r²SCAN gives CsLaTe2 (space group R3m) an energy of formation of -1.76 eV per atom.

GGA-PBEsol predicts that InTeS (space group Cmcm) has an energy of formation of -0.34 eV per atom.